Computed values

Crystal	Space group	Case	Functional	net Bader charge on Sr in the ground state [e]
monoclinic HfO2	P21/c	C on O's site next to Sr on Hf's site, charge -2, on the O site with 3 Hf at 2.04 to 2.14 Å, atom: Sr with 6 O at 2.28 to 2.65 Å and 1 C at 2.63 Å, part of the defect	r2SCAN	1.58